Computed values

Q: What does transition-state theory on optB88-vdW//r²SCAN+rVV10 give for the reaction Ru(tmm)(CO)3 → Ru(tmm)(CO)2* + CO* (Ru(tmm)(CO)3 = tricarbonyl(trimethylenemethane)ruthenium) at a full inhibitor layer of CF3COOH (bound by CF3COOH → C2O2F3* + ½ H2; 5.6 per nm²), less one molecule per cell, on bare TiN(100) (1.78 nm² cell, gas at 10 Pa) (remark: not checked against measurements; from a constrained structure, not a true saddle; its electronic state is in doubt; with estimated vibrations)?
A: The E_a(from adsorbed state, 250 °C) in the Arrhenius rate law is 1.07 eV, the decadic logarithm of the rate coefficient in s⁻¹ for reaction out of the adsorbed state at 250 °C is 1.0 and the log10 of the site-normalised forward rate (s⁻¹) at 250 °C, reverse step neglected is -5.8.

Q: What does DFT-HSE06 give for N on O's site in HfSiO4 [I41/amd] (charge +3, spin 1, about C1 symmetry) (remark: this charge is never the stable one; a lower, rearranged state exists)?
A: The combined contribution of all hafnium atoms to the net spin magnetisation is 0.02 electrons, the combined contribution of all nitrogen atoms to the net spin magnetisation is 1.50 electrons, the combined contribution of all oxygen atoms to the net spin magnetisation is 0.46 electrons and the combined contribution of all silicon atoms to the net spin magnetisation is 0.02 electrons.

Q: What does RPBE//rev-vdW-DF2 give for the reaction SiH2OH* → SiHOH* + H* on Ru(10-11) (remark: not checked against measurements)?
A: The reaction energy E_rxn, non-interacting separate adsorbates is -0.30 eV.

Task: estimate the r²SCAN+rVV10 result for the reaction Si-Si + H2 → Si-H + H-Si of one molecule with one Si-Si bond in amorphous Si:H at 10 at.% H concentration (cell composition H12Si108) (one 2.37 Å Si–Si′ bond selected for low TS energy, attacked Si with 4 Si nearest neighbors, leaving Si′ with 4, ∠Si–Si′–Si = 84°, 121°, 131° from this bond) (remark: a learned potential made the glass; the highest of 2 saddles; a higher saddle may lie on the way).
Answer: computed HOMO–LUMO gap of the transition-state cell at Γ 0.75 eV

Task: estimate the DFT-r2SCAN result for Si substituting for Al at the coincidence interface of Al-terminated θ-CuAl2(001) with O-terminated α-quartz SiO2(0001) (one solute atom per 1.08 nm², matched at 3:5 surface cells, rotated by 15°, SiO2 strained by 3.5% and -0.4%) (remark: not checked against measurements; an idealized interface, with no sites tried inside the SiO2; the partner has distorted).
Answer: segregation energy at the most stable site, relative to a substitutional site in bulk CuAl2 (negative = favorable segregation) -0.44 eV

Q: What does rev-vdW-DF2//r²SCAN+rVV10 give for the etch reaction ZrF4(s) + PMe3(g) → ZrF4(PMe3)(g) of bulk ZrF4 [C2/c] (remark: only r2SCAN+rVV10 has a lab check's verdict)?
A: The overall reaction energy per removed atom is 1.10 eV.

Task: estimate the HSE06-D3(BJ)//r²SCAN+rVV10 result for the reaction O-H* + MoCl5 → O-MoCl4* + HCl on OH/NH-covered β-Si3N4(0001), with 6.0 OH nm⁻² and 6.0 NH nm⁻² (1.50 nm² surface unit cell) (remark: r2SCAN+rVV10 missed its lab check on barriers; a higher saddle may lie on the way; includes a surface proton's move; the slab has a lower form).
Answer: transition-state energy relative to the adsorbed state 1.78 eV

Task: estimate the rev-vdW-DF2 result for Ir(CH2CHCH2)(ads) on IrAl(110) with Al/Ir termination (remark: this method missed its lab check).
Answer: formation energy (reference species: Ir(s), CH4(g), H2(g)) 3.07 eV

Task: estimate the ωB97X-D3(BJ) result for gaseous OsCl3⁺ (triplet, cation of: osmium trichloride).
Answer: distance from the osmium centre to a ligand chlorine atom 2.111 Å and Cl-Os-Cl bond angle 120 degrees

Task: estimate the r²SCAN + T-matrix result for a nickel atom occupying a gallium lattice site (Ni_{Ga}) in gallium monoarsenide (GaAs) (-1 charge state with 2 unpaired e⁻) (remark: not checked against measurements; the defect's scattering is probably a little low; a weak resonance can come from the cell's size; leaves out scattering by the defect's spin or reorientation).
Answer: frequency of resonant phonon scattering 1.4 THz

Q: What does DFT-HSE06 give for the indium–zinc complex (In_{Si}–Zn_{Si}) in elemental silicon (Si) (charge 0, spin 1/2, about Cs symmetry, nucleus: Si with 3 Si at 2.33 to 2.37 Å and 1 Zn at 2.38 Å, with the most spin, mean of 2 alike) (remark: the cell is far too small for this state)?
A: The atomic spin population (Voronoi partitioning) is 0.115 electrons, the spin-up minus spin-down s occupation in the atom's PAW sphere is 0.005 electrons, the site-projected net spin of p character (PAW sphere) is 0.050 electrons and the N_d↑ − N_d↓ in the atom's PAW sphere is 0.001 electrons.

Task: estimate the r²SCAN-D4//ωB97X-D3(BJ) result for the gas-phase dissociative electron attachment e⁻ + InCl2(dmp) → InCl(dmp)⁻ + Cl (dmp: 3-dimethylaminopropyl) (remark: not checked against measurements).
Answer: thermochemical threshold at 0 K 2.58 eV

Task: estimate the r²SCAN + transition-state theory with r²SCAN vibrations result for orthorhombic nickel monosilicide (NiSi) [No. 62] (exactly stoichiometric) (remark: this method missed its lab check on diffusion in compounds; a lower path may exist).
Answer: activation energy for net-transport (not tracer) diffusion of Si along the a axis at 300 °C 2.93 eV, log₁₀(D_a / cm² s⁻¹) for net Si transport at 100 °C (non-tracer) -40.6, log₁₀(D_a / cm² s⁻¹) for net Si transport at 300 °C (non-tracer) -26.8, log₁₀(D_a / cm² s⁻¹) for net Si transport at 400 °C (non-tracer) -23.0, frequency factor D_0 for net Si transport along a (not the tracer value) 0.08 cm²/s and V_a of D_Si parallel to the a-axis (net-transport diffusivity, not tracer) 1.25 atomic volumes

Q: What does DD-PBE0 give for an O vacancy with two H inside, in amorphous InGaZnO (cation ratio In:Ga:Zn = 1:1:4) (site-averaged, E_F at the CBM, relative to ½O2 and ½H2) (remark: a learned potential made the glass; not checked against measurements)?
A: The ΔE_f (charge +2) is 3.60 eV and the ΔE_f (charge 0) is 3.65 eV.

Q: What does DFT-r2SCAN give for interstitial O in amorphous Ga-Zn oxide (Ga:Zn = 1:2) (charge 0, as a peroxide ion, with O bonded to Zn at 1.97 Å, Zn at 2.04 Å, Zn at 2.20 Å, and O bonded to Zn at 2.01 Å, Ga at 2.20 Å, Zn at 2.50 Å) (remark: a learned potential made the glass)?
A: The d(O–O) is 1.496 Å, the highest harmonic frequency from a partial Hessian of the defect atoms only is 852 cm⁻¹ and the mean atoms-in-molecules (AIM) charge of that oxygen is -0.71 e.

Q: What does DFT-r2SCAN give for an In atom (bonded to 6 O; 3.80 Å from the defect) at an O vacancy holding two H (charge 0; as two H on metals; the missing O was bonded to 3 In; nearest metals In at 1.9 Å, In at 2.1 Å, In at 2.1 Å, In at 3.7 Å and In at 3.7 Å) in amorphous In-Ga oxide (In:Ga = 3:1) (remark: such values missed their lab check, which had only other elements; a learned potential made the glass)?
A: The C_Q (e²qQ/h) of ¹¹⁵In is 200 MHz and the electric field gradient asymmetry parameter is 0.81.